* single W adatom on the Cu(111) surface whose outermost layer is one-quarter Ga: transition-state theory on RPBE with r²SCAN+rVV10's prefactor (remark: not checked against measurements; functionals disagree on its spin; the added element's arrangement is assumed) per-path rate constant for hopping in the lowest-barrier direction at 25 °C 1e+10 s⁻¹, per-path rate constant for hopping in the lowest-barrier direction at 100 °C 2.6e+10 s⁻¹